Crystal  Symmetry  System  Method  Remark  Result
ordered In0.5Ga0.5P0.25As0.75  Amm2  -  r2SCAN+rVV10  -  theoretical maximum gap around the Fermi energy 0.465 eV; theoretical energy of the lowest unoccupied state relative to the highest occupied state 0.465 eV
InBi3SSeTe4  Cm  -  LDA  doubtful: the gap is so narrow that the bands may be inverted  electron band mass 0.18 m_e
YbZnPb  -  slab cut parallel to the (10-10) plane, thickness ~8 Å, Hg replacing the outermost Zn atoms  TM  -  work function Φ 4.37 eV
Sr2CaCu3O6  C2/m  -  r2SCAN  -  average volume per atom 12.7 Å^3/atom
Ti2C  I41/amd  Mg on the Ti site, site fraction 1/16  r2SCAN  -  substitution energy 1.98 eV
Rb2TiF5  Immm  -  HSEsol  -  net magnetization 0.12 μ_B/atom
TiVS3  P21/m  (010) surface, 9.7 Å film  r2SCAN  -  specific surface energy 0.83 J m⁻²
V4AlS8  F-43m  -  PBEsol  -  near-Fermi-level density of states (DOS, window half-width ≈ 0.4 eV) 0.635 states/eV per atom
BaIn4Ge2  P42/mnm  -  PBEsol  doubtful: the cell is unstable against strain in DFT  elastic stiffness coefficient c11 35.75 GPa; elastic stiffness coefficient c12 46.18 GPa; elastic stiffness coefficient c13 56.13 GPa; elastic stiffness coefficient c33 20.72 GPa; elastic stiffness coefficient c44 19.18 GPa
CaCo2N2  I4/mcm  -  HSEsol  -  theoretical band-gap energy 0.00 eV
Ba2CuF6  Cmce  neutral F vacancy defect (12-fold site), 36 atoms per supercell  r2SCAN0  -  net spin magnetisation per cell 3 Bohr magnetons; largest local spin magnetic moment μ_spin 0.778 Bohr magnetons
SrMgInAl2  Imm2  -  r2SCAN  -  unit-cell edge length a 4.504 Å; unit-cell edge length b 4.566 Å; unit cell dimension c 12.10 Å